Simulation summary

CGa₆Hf₁₀ (112̄0) in P3̄1m, thickness t = 7.9 Å / DFT (PBEsol) / work function: 4.52 eV
Au3Cu2 in I4/mmm, (110) surface, 6.0 Å film / BEEF-vdW / work function: 5.16 eV
AgPdZn₂ (110) in P4/mmm, thickness t = 8.0 Å / vdW-DF2 / work function: 4.30 eV
Au6Ag5In, (001) film, about 12 Å thick ({110} on the underlying tetragonal axes), with Hg for the outermost Au / DFT (PBEsol) (remark: doubtful) / work function: 4.39 eV